Computed values

Formula; Symmetry; Case; Method; Remark; Result
beta-Ga2O3; C2/m, #12; carbon-lithium pair (C_O–Li_i), charge 0, spin 1/2, on the O site with 4 Ga at a mean 2.01 Å, about C1 symmetry, nucleus: Li with 3 O at 1.78 to 1.89 Å, 1 C at 2.17 Å and 2 Ga at 2.27 to 2.33 Å, part of the defect, 2.17 Å from the atom with the most spin; HSE06; this charge is never the stable one; "⁷Li isotropic hyperfine coupling constant -1.05 MHz; axial component b of the ⁷Li hyperfine tensor (A∥ = A_iso + 2b) 1.79 MHz; ⁷Li quadrupole coupling constant (QCC) -0.26 MHz; EFG asymmetry (V_xx − V_yy)/V_zz 0.10; site spin magnetisation (Voronoi-cell integration) 0.004 electrons"
AlN; -; substitutional lithium on the aluminum site, charge -1, spin 1/2, about C3v symmetry, nucleus: Li with 4 N at 1.95 to 2.37 Å, part of the defect, 2.37 Å from the atom with the most spin; HSE06; -; "⁷Li isotropic hyperfine coupling constant -7.27 MHz; axial component b of the ⁷Li hyperfine tensor (A∥ = A_iso + 2b) 2.54 MHz; ⁷Li quadrupole coupling constant (QCC) -0.41 MHz; EFG asymmetry (V_xx − V_yy)/V_zz 0.00; site spin magnetisation (Voronoi-cell integration) 0.018 electrons; s contribution to the site's PAW-sphere spin magnetisation -0.001 electrons"
GaN; -; germanium-lithium pair (Ge_Ga–Li_Ga), charge +1, spin 1, about C1 symmetry, nucleus: Li with 4 N at 1.92 to 2.33 Å, part of the defect, 2.33 Å from the atom with the most spin; DD-PBE0 on HSE06 geometries; -; "⁷Li isotropic hyperfine coupling constant -4.41 MHz; axial component b of the ⁷Li hyperfine tensor (A∥ = A_iso + 2b) -1.45 MHz; ⁷Li quadrupole coupling constant (QCC) 0.35 MHz; site spin magnetisation (Voronoi-cell integration) 0.061 electrons"